| Crystal | Symmetry | System | Method | Remark | Isotropic ⁶⁷Zn hyperfine coupling a [MHz] | Axial ⁶⁷Zn hyperfine coupling b (A∥ = a + 2b) [MHz] |
|---|---|---|---|---|---|---|
| wurtzite ZnO | P63mc | S on O's site, charge +1, spin 1/2, about C1 symmetry, nucleus: Zn with 3 O at 1.93 to 1.94 Å and 1 S at 2.28 Å, 2.28 Å from the atom with the most spin, the higher in isotropic coupling's size of 2 such | HSE06 | this charge is never the stable one; not fully relaxed; probably depends on the cell's size; sensitive to the k-mesh; the isotropic part lacks core polarization | -27.0 | 4.74 |
| monoclinic InGaZnO4 | P2/m, no. 10 | defect pair of hafnium substituting for indium and lithium substituting for zinc (Hf(In)–Li(Zn)), Ga and Zn ordered in rows, charge +1, spin 1/2, on the In site with 6 O at a mean 2.19 Å, about C1 symmetry, nucleus: Zn with 4 O at 1.93 to 1.98 Å, 2.52 Å from the atom with the most spin | DD-PBE0 on HSE06 geometries | the isotropic part lacks core polarization | -17.4 | 1.92 |
| wurtzite GaN | - | defect pair of beryllium substituting for gallium and zinc substituting for gallium (Be(Ga)–Zn(Ga)), charge -1, spin 1/2, about C1 symmetry, nucleus: Zn with 4 N at 1.97 to 2.30 Å, part of the defect, 2.3 Å from the atom with the most spin | PBEsol on HSE06 geometries | the isotropic part lacks core polarization | -21.2 | 5.93 |